Computed values

Mg-Nb-Rh compound MgNb₂Rh₃ (No. 123), (1 1 0) surface plane, 4.1 Å film; PBEsol (remark: doubtful); N(E) within ~0.2 eV of EF: 0.866 states/eV per atom
tantalum cobalt nickel silicide TaCo₂NiSi₅ (No. 156), (112̄0) surface plane, 7.6 Å film; PBEsol; N(E) within ~0.2 eV of EF: 0.498 states/eV per atom
Y2PdGe (Amm2), (010) surface, 7.7 Å film; TM; N(E) within ~0.2 eV of EF: 0.793 states/eV per atom
La₂Fe₂P₂N (No. 12); AM05; N(E) within ~0.2 eV of EF: 0.746 states/eV per atom
Mg-Ga compound Mg₂Ga (No. 194), (101̄1) surface plane, 10.6 Å film; PBEsol+D3(BJ); N(E) within ~0.2 eV of EF: 0.410 states/eV per atom
Ti4RhAg, (110) film, about 8 Å thick, with Au for the outermost Rh; HSE06; N(E) within ~0.2 eV of EF: 0.425 states/eV per atom; spin polarisation of the electronic states near the Fermi level: 9.25 %; largest single-site spin moment (m_max): 1.240 μ_B
scandium aluminum silicide ScAl₂Si₂ (No. 164), (0001) surface plane, 18.5 Å film; HSE06; N(E) within ~0.2 eV of EF: 0.362 states/eV per atom
zirconium tantalum tungsten carbide ZrTa₂WC₄ (No. 119), (1 0 0) surface plane, 6.7 Å film; r2SCAN; N(E) within ~0.2 eV of EF: 0.335 states/eV per atom